Computed values

With r2SCAN on r2SCAN+rVV10 geometries, we obtain for a C atom (in a molecule with no bond to the surface; bonded to N and 2 C; C-N 1.36 Å, C-C 1.39 to 1.41 Å) of intact adsorbed benzotriazole on dimerized Si(100) (2×1) fully covered by OH/H pairs, one per dimer, with the OH groups in line along one side of the row (coverage 0.85 × 10¹⁴ cm⁻²) (remark: the surface is metastable, as it has a lower form) a Bader charge of C (ground state) of 0.28 e, a Bader charge of C (with the core hole, counting its charge) of -0.78 e and an adsorbate's gain of Bader electrons with the core hole (which overstates the charge transfer) of 0.09. With r2SCAN on r2SCAN+rVV10 geometries, we obtain for a C atom (bonded to H, N and C; one of 2 alike) of intact adsorbed pyridine on clean (1-102) face of Al2O3 in the alpha phase (coverage 0.82 × 10¹⁴ cm⁻²) a Bader charge of C (ground state) of 0.44 e and a range of the initial-state C 1s shifts over the like atoms (highest less lowest) of 0.22 eV. With r2SCAN on r2SCAN+rVV10 geometries, we obtain for a C atom (bonded to 3 H and Al; one of 2 alike) of intact adsorbed AlMe2(OiPr) on (101)-oriented α-cristobalite SiO2 with 4.9 × 10¹⁴ surface F atoms/cm² (coverage 0.61 × 10¹⁴ cm⁻²) a Bader charge of C (ground state) of -0.71 e, a Bader charge of C (with the core hole, counting its charge) of -1.38 e and an adsorbate's gain of Bader electrons with the core hole (which overstates the charge transfer) of 0.07. Calculations on a C atom (bonded to 2 H, O and C) of intact adsorbed EtOH on pristine Si0.5Ge0.5(100) with buckled dimers in a p(2×2) arrangement (coverage 0.82 × 10¹⁴ cm⁻²) with r2SCAN on r2SCAN+rVV10 geometries (remark: one random arrangement of the alloy) yield a Bader charge of C (ground state) of 0.42 e. Calculations on a C atom (bonded to H and 3 F) of intact adsorbed CHF3 on fluorinated m-HfO2(001) with 7.6 bridging F/nm² (coverage 0.95 × 10¹⁴ cm⁻²) with r2SCAN on r2SCAN+rVV10 geometries (remark: one of several forms of this termination; the surface is metastable, as it has a lower form; less sure, as electrons probably drifted into a level that the hole pulls down) yield a Bader charge of C (with the core hole, counting its charge) of 0.87 e and an adsorbate's gain of Bader electrons with the core hole (which overstates the charge transfer) of 0.13. With r2SCAN on r2SCAN+rVV10 geometries, we obtain for a C atom (bonded to H, 2 C and Ru, and to Mo of the surface) of intact adsorbed (2,4-dimethylpentadienyl)(ethylcyclopentadienyl)ruthenium on clean Mo(110) (coverage 0.89 × 10¹⁴ cm⁻²) (remark: partly dissociated, with a bond stretched by over 18%) a Bader charge of C (ground state) of -0.30 e, a Bader charge of C (with the core hole, counting its charge) of -1.25 e and an adsorbate's gain of Bader electrons with the core hole (which overstates the charge transfer) of 0.75. With r2SCAN on r2SCAN+rVV10 geometries, we obtain for a C atom (in C10H14InO4; bonded to H and 2 C; one of 2 alike) of the adsorbed product of the step O-H* + In(acac)3 → O-In(acac)2* + Hacac on (0001) face of wurtzite-structure ZnO after hydroxylation, carrying 5.6 OH bridges per nm² (coverage 0.92 × 10¹⁴ cm⁻²) (remark: the slab has an unscreened polarization field; the product may have lower forms) a Bader charge of C (ground state) of 0.00 e, a Bader charge of C (with the core hole, counting its charge) of -1.25 e and an adsorbate's gain of Bader electrons with the core hole (which overstates the charge transfer) of 0.14.